Computed values

carbon (Fd-3m), periodically ordered alloy containing 1 Ga_C per 16 C lattice sites, F-43m C15Ga cell, zero net charge, (111)[11-2] shear deformation with all other strains free to relax / DFT-r2SCAN / separation of the neighboring carbon atoms pulled apart most when sheared to 0% strain 1.632 Å / separation of the neighboring carbon atoms pulled apart most when sheared to 1.4% strain 1.642 Å / separation of the neighboring carbon atoms pulled apart most when sheared to 3.5% strain 1.657 Å / separation of the neighboring carbon atoms pulled apart most when sheared to 7% strain 1.683 Å / separation of the neighboring carbon atoms pulled apart most when sheared to 10.5% strain 1.711 Å / separation of the neighboring carbon atoms pulled apart most when sheared to 14% strain 1.739 Å